[r²SCAN] boron solute at the Σ3[1-10](112) symmetrical tilt grain boundary in body-centered cubic molybdenum, energetically preferred site, 0.73 nm² of boundary area per solute atom: shortest B-Mo distance from the solute = 2.08 Å, Bader charge on the B solute atom = -1.12 e, site volume of the B solute from Voronoi tessellation = 9.7 Å³